With HSE06 hybrid DFT, we obtain for a substitutional scandium impurity at the lanthanum site in hexagonal La2O3 (P-3m1, No. 164) (charge -1, spin 1/2, about Cs symmetry, nucleus: La with 7 O at 2.34 to 2.84 Å, with the most spin) (remark: hardly checked against measurements for such a metal; the cell is far too small for this state; the orbital term is left out, and may be large; the isotropic part lacks core polarization) an isotropic ¹³⁹La hyperfine coupling a of 9.96 MHz and an axial ¹³⁹La hyperfine coupling b (A∥ = a + 2b) of 4.73 MHz.